Hf11Fe25Ge12 in P4/mmm by DFT (r2SCAN) => calculated density 11.25 g/cm3, decomposition energy ΔE_d (compound minus competing phases) 281 meV per atom, crystal binding energy relative to isolated atoms 4.97 eV per atom, density of states at the Fermi level 0.16 per eV per atom
Y2SnS5 in Imm2 by DFT (r2SCAN) => calculated density 3.59 g/cm3, decomposition energy ΔE_d (compound minus competing phases) 39 meV per atom, crystal binding energy relative to isolated atoms 4.93 eV per atom